We ran DD-r²SCAN on the Be$_{Ga}$–H$_{i}$ pair in CuAu-I ordered In$_{0.5}$Ga$_{0.5}$As (atomically ordered alloy, global-minimum geometry for each charge state q) (remark: not checked against measurements) and found that its relaxation volume ΔV$_{rel}$ of the 0 charge state is 0.0 Å3, its rate of change of formation energy with (001) in-plane biaxial tensile strain at charge 0 is -14 meV/%, its lower limit over orientations of the formation energy vs. tensile strain slope, [100] uniaxial stress in the tetragonal setting, charge 0 is -30 meV/% and its upper limit over orientations of the formation energy vs. tensile strain slope, [100] uniaxial stress in the tetragonal setting, charge 0 is 16 meV/%. We ran DD-r²SCAN on the Mg$_{In}$–Mo$_{In}$ pair in bixbyite In$_2$O$_3$ (space group Ia$\bar{3}$, cubic) (most stable configuration of each charge state) (remark: not checked against measurements) and found that its charge-state +1 relaxation volume, Fermi level pinned to the valence band edge is -7.6 Å3 and its relaxation volume ΔV$_{rel}$ of the +1 charge state, Fermi energy at the conduction band edge is -1.9 Å3.